compound & symmetry & case & theory & remark & principal ⁶⁹Ga hyperfine value (smallest in size) [MHz] & principal ⁶⁹Ga hyperfine value (middle in size) [MHz] & principal ⁶⁹Ga hyperfine value (largest in size) [MHz] \\
\hline
wurtzite gallium(III) nitride & P6_3mc, #186 & defect pair of a Li substitutional on Ga and an Al substitutional on Ga (LiGa–AlGa), charge 0, spin 1, about C1 symmetry, nucleus: Ga with 4 N at 1.93 to 1.95 Å, 1.95 Å from the atom with the most spin, the higher in isotropic coupling's size of 2 such & DFT-HSE06 & the isotropic part lacks core polarization & -50.8 & -52.5 & -53.4 \\